Computed values

ZrTa$_2$NbN$_4$ [#187] by HISS => density of electronic states g(E) within roughly 0.2 eV on either side of the Fermi level 0.177 states/eV per atom
(11$\bar{2}$0)-oriented PbSnO$_3$ surface [#148], 10.9 Å thin film by r²SCAN+rVV10 => valence band maximum below the vacuum level 6.43 eV